First-principles data

Formula, Functional, Interface energy [J/m²]
diamond(110)/BaGe₆ interface, r2SCAN, 3.51